Computed values

With rev-vdW-DF2, we obtain for the band of the bend of OH bonded to three Ti (6 modes per cell) at the reacting site before the step O-H* + MoO2Cl2 → O-MoO2Cl* + HCl on TiN(111) surface with a complete O layer in place of the next N layer and H on a third of the O atoms (0.9 nm² cell) (remark: such values missed their lab check in r2SCAN+rVV10; an idealized termination; less sure, as it couples to atoms that were held) a harmonic wavenumber (intensity-weighted mean) of 622 cm-1.
With transition-state theory with Eckart tunneling on CCSD(T)//ωB97X-D3(BJ), we obtain for Sn(CH3)Cl3 + HCl → SnCl4 + CH4 (gas-phase protonolysis) (remark: the same calculation in ωB97M-V missed its lab check on rates; its basis overbinds saddles with such heavy atoms, so the barrier is probably too low) a log10 of the rate constant in cm³ molecule⁻¹ s⁻¹ (100 °C, high-pressure limit) of -35.0, a log10 of the rate constant in cm³ molecule⁻¹ s⁻¹ (200 °C, high-pressure limit) of -30.5, a log10 of the rate constant in cm³ molecule⁻¹ s⁻¹ (300 °C, high-pressure limit) of -27.5 and a log10 of the rate constant in cm³ molecule⁻¹ s⁻¹ (400 °C, high-pressure limit) of -25.4.
With LAK on r2SCAN geometries, we obtain for an O atom (bonded to 1 In, 1 Ga and 2 Zn; 3.89 Å from the defect) at interstitial H (charge +1; as a hydroxyl; nearest metals Ga at 2.3 Å, Zn at 2.3 Å, Zn at 2.7 Å, Ga at 2.8 Å and In at 3.0 Å) in low-density non-crystalline InGaZnO4 (mass density 5.53 g/cm³) (remark: such values missed their lab check; a learned potential made the glass) a quadrupole coupling C_Q of ¹⁷O of 2.60 MHz.
Calculations on the reaction Zr(HCOO)4* → Zr(HCOO)4(g) at the added Zr atom (originally bonded to 6 F) on β-ZrF4(100) plus one ZrF4 formula unit (1.54 nm² cell) with rev-vdW-DF2//r2SCAN+rVV10 (remark: not checked against measurements) yield a desorption energy of the etch product of 2.93 eV.
With TASK on r2SCAN geometries, we obtain for InAlP2 (P-4m2) with C on 1.56% of the P sites (3.4×10²⁰ cm⁻³) (ordered alloy, periodic array of neutral dopants, at the undoped r2SCAN lattice, no spin-orbit coupling) (remark: the same calculation in HSE06 missed its lab check) an optical effective mass of the holes of 0.592 m_e and a unscreened plasma energy of 0.890 eV.
Calculations on SeZn (space group F-43m, cubic) (in tension along [111], other stresses relaxed) with r²SCAN yield a lowest phonon frequency (over a small supercell's wavevectors without the translations, negative if imaginary, at 12.5% tensile strain) of 1.61 THz.
Calculations on the dissociation of adsorbed NiCl2 into adsorbed NiCl and Cl on Al/Ni-terminated NiAl(110) at a preadsorbed Ni coverage of 22.4 nm⁻² (0.94 nm² cell) with harmonic transition-state theory on rev-vdW-DF2 (remark: this method missed its lab check on clean surfaces' barriers; the surface itself rearranges; the layer rearranges into a higher form than its reference, and a lower one may exist; an adsorbed state may be short-lived; the saddle has no imaginary mode on a rigid slab; the program warned about an electronic state; the saddle is mainly another motion than the bond's breaking) yield a log10 of the forward rate constant in s⁻¹ (200 °C) of 9.7, a log10 of the forward rate constant in s⁻¹ (300 °C) of 10.1 and a log10 of the forward rate constant in s⁻¹ (400 °C) of 10.5.
Calculations on pyridine adsorbed on bare InAs(110) (coverage 0.64 per nm², intact) with r2SCAN+rVV10 yield a shortest bond from adsorbate N to surface In of 2.32 Å.
With r2SCAN + one-dimensional multiphonon theory with HSE06 coupling, we obtain for a defect pair of a vacancy on the N sublattice and a Fe dopant on a Ga site in wurtzite GaN (space group P63mc, hexagonal) (net spin 5 μB at charge +1 and 4 μB at charge 0) (remark: the carrier changes its orbital on the way; from an extrapolated curve; other routes probably dominate; such values missed their lab check badly, and real capture can be far faster) a direct multiphonon capture cross-section at 300 K (electron capture at charge +1) of 1e-16 cm².
Calculations on a P dopant on an O site in HfO4Zr (space group P-1, triclinic) (an ordered alloy, on the 2i site with 1 Hf + 2 Zr + 1 O neighbours at a mean 2.20 Å, with the pure elements as reservoirs) with HSE (remark: an unsure finite-size correction; not checked against measurements) yield a formation energy with Fermi level at valence band top (charge +7) of -10.68 eV.
Calculations on an additional molybdenum atom in the amorphous Hf2Si2O5N2 matrix (charge +5, mean over cells' lowest sites) with r²SCAN (remark: this method missed its lab check; a learned potential made the glass) yield a distance from Mo to its nearest atom of 1.77 Å.
With r2SCAN+rVV10//rev-vdW-DF2, we obtain for the reaction AlH3(N(CH3)3)* → AlH3* + N(CH3)3* on Al-terminated γ-TiAl(110) precovered with 7.3 Br per nm² (1.37 nm² cell) (remark: the same calculation in rev-vdW-DF2 missed its lab check on clean surfaces' barriers; the surface itself rearranges; the layer rearranges into a lower form than its reference; an adsorbed state may be short-lived; it may split as it lands; the layer has a lower arrangement that the search missed; the barrier may be too high, as the path starts above the reactants' lowest state; the saddle has no imaginary mode on a rigid slab; counts from the reactant's rearranged layer; the top may be too high, as its layer is in a higher form than the reactant's; may include a further rebuilding of the surface; the slab's lower magnetic state isn't used) an activation barrier from the adsorbed reactant of 1.25 eV.